Calculated properties

Task: estimate the optB88-vdW result for Ge₂Ga₂Te₅ (space group Cm).
Answer: enthalpy of formation -0.12 eV/atom

Q: What does PBE give for SrCaFeNbO₆ (space group F-43m)?
A: The enthalpy of formation is -2.48 eV/atom.

Q: What does PBE give for Pb₆SSe₅ (space group C2/m)?
A: The enthalpy of formation is -0.56 eV/atom.

Task: estimate the optB86b-vdW result for SiGe7 (space group P3m1).
Answer: enthalpy of formation 0.02 eV/atom

Task: estimate the PBEsol result for MnFeSi (space group P63/mmc).
Answer: enthalpy of formation -0.36 eV/atom

Task: estimate the PBEsol result for HfTa₂WC₄ (space group R3m).
Answer: enthalpy of formation -0.59 eV/atom

Q: What does PBE give for WSe₃ (space group P4/nmm)?
A: The enthalpy of formation is 0.14 eV/atom.

Task: estimate the SCAN result for Hf3ZrO8 (space group P-4m2) (remark: doubtful: it includes the strain energy of another functional's geometry).
Answer: enthalpy of formation -3.87 eV/atom

Q: What does PET-MAD-S 1.6 (machine-learned potential) give for TaMoN₂ (space group C2/m)?
A: The enthalpy of formation is -0.82 eV/atom.

Task: estimate the PBE+D2 result for Ge₃Si (space group P6₃mc) (remark: doubtful: it includes the strain energy of another functional's geometry).
Answer: enthalpy of formation 0.03 eV/atom

Q: What does PET-MAD-S 1.6 (machine-learned potential) give for wurtzite InSb?
A: The enthalpy of formation is -0.23 eV/atom.
In the lab, InSb (F-43m) shows a formation enthalpy of -30.5 kJ/mol (298.15 K).

Task: estimate the PBE result for CSiO₄ (space group C222₁).
Answer: enthalpy of formation -1.79 eV/atom

Q: What does PBEsol give for K₃SbCl₆ (space group Fm-3m)?
A: The enthalpy of formation is -1.51 eV/atom.

Task: estimate the SevenNet-0 (machine-learned potential) result for TiMo₂SnS₈ (space group C2/m).
Answer: enthalpy of formation -0.75 eV/atom

Q: What does r2SCAN give for FeNiSi4 (space group R-3m)?
A: The enthalpy of formation is -0.28 eV/atom.

Q: What does PBEsol give for ZnO (space group P6₃mc) (remark: doubtful: it includes the strain energy of another functional's geometry)?
A: The enthalpy of formation is -1.44 eV/atom.
Experimentally, ZnO (wurtzite, P63mc) has a formation enthalpy of -350.5 kJ/mol (298.15 K).

Q: What does PBE give for ZrNiH₂ (space group Cmmm) (remark: doubtful: it includes the strain energy of another functional's geometry)?
A: The enthalpy of formation is -0.33 eV/atom.

Task: estimate the PBEsol+D3(BJ)-ATM result for Mo3NbS8 (space group P-6m2).
Answer: enthalpy of formation -1.11 eV/atom

Task: estimate the PBEsol result for LaFeAl2O6 (space group Fm-3m) (remark: not the ground state).
Answer: enthalpy of formation -2.48 eV/atom

Task: estimate the PET-OMat-S (machine-learned potential) result for GaAlNP (space group Pmm2).
Answer: enthalpy of formation -0.51 eV/atom

Task: estimate the LDA result for ZnCdSnO3 (space group P4mm) (remark: doubtful: it includes the strain energy of another functional's geometry).
Answer: enthalpy of formation -1.05 eV/atom

Task: estimate the WC result for Ge₃Si₃N₈ (space group P-6) (remark: doubtful: it includes the strain energy of another functional's geometry).
Answer: enthalpy of formation -0.68 eV/atom

Task: estimate the r2SCAN result for NaLiLa₂Ti₄O₁₂ (space group P1) (remark: doubtful: it includes the strain energy of another functional's geometry).
Answer: enthalpy of formation -3.30 eV/atom

Task: estimate the r2SCAN result for Cu₁₂Sn₃Sb (space group Pmm2).
Answer: enthalpy of formation 0.04 eV/atom